Computed values

Compound; Theory; Remark; Result
FeCo(110)/Bi12SiO20(110); r2SCAN+rVV10; this method failed a lab check: work of separation; ideal work of separation 1.71 J/m²
YGa0.25Lu0.75O3/KTa0.5Nb0.5O3 on SrTiO3(001); a dielectric-dependent hybrid + spin-orbit coupling; -; "valence band lineup (YGa0.25Lu0.75O3 measured from KTa0.5Nb0.5O3) 0.439 eV; theoretical band gap E_g of YGa0.25Lu0.75O3 5.991 eV; theoretical band gap E_g of KTa0.5Nb0.5O3 3.378 eV"
hexagonal La(0001)/BAs(110); r2SCAN+rVV10; -; "shortest distance across the interface 2.49 Å; interface dipole barrier -1.75 eV"
YGe(010)/SiO2(100) [P41212]; r2SCAN+rVV10; -; shortest distance across the interface 2.09 Å